Calculated properties

Calculations on an O atom (bonded to 3 In and 2 Ga; 2.80 Å from the defect) at an O vacancy holding one H (charge -1; as H on metal; the missing O was bonded to 2 In, 1 Ga and 1 Zn; nearest metals In at 2.1 Å, Ga at 2.1 Å, Zn at 2.2 Å, In at 2.3 Å and Zn at 3.3 Å) in amorphous InGaZnO4 with HSE06 on r2SCAN geometries (remark: such values missed their lab check; a learned potential made the glass; it may ionize in a larger cell; metals trap two of the electrons, and in HSE06 such forms are almost never as stable as charge +1) yield a quadrupole coupling C_Q of ¹⁷O of -2.67 MHz.